Within r2SCAN, an ordered alloy with tin at a site fraction x = 1/8 on the gallium sublattice of gallium(III) arsenide (GaAs) [No. 216] (Ga7SnAs8 (F-43m), uncharged cell, stretched in the [111] direction with all other strains free to relax) is found to have a length of the most stretched Ga–As bond at 0% tensile strain of 2.488 angstrom, a length of the most stretched Ga–As bond at 1% tensile strain of 2.500 angstrom, a length of the most stretched Ga–As bond at 2.5% tensile strain of 2.524 angstrom, a length of the most stretched Ga–As bond at 5% tensile strain of 2.569 angstrom, a length of the most stretched Ga–As bond at 7.5% tensile strain of 2.624 angstrom and a length of the most stretched Ga–As bond at 10% tensile strain of 2.688 angstrom.